Calculated properties

| Crystal | Case | Theory | Remark | Zn 1s XPS binding energy shift (initial-state approximation) referenced to the mean of all Zn sites in the defect-free film [eV] | Initial-state Zn 1s core-level binding energy shift relative to the same atom in the defect-free structure [eV] |
|---|---|---|---|---|---|
| InGaZnO4 (amorphous, quench rate = 270 K/ps) | Zn atom (bonded to 4 O; 3.85 Å from the defect) at an O vacancy holding one H (charge +1; as H on metal; the missing O was bonded to 2 In and 1 Ga; nearest metals Ga at 1.5 Å, In at 2.2 Å, In at 2.7 Å, Ga at 3.5 Å and Ga at 3.6 Å) | r2SCAN | not checked against measurements; a learned potential made the glass; without the cell's charged background, about 0.2 eV higher per unit of positive charge; with the core hole its sign may differ | -0.02 | 0.26 |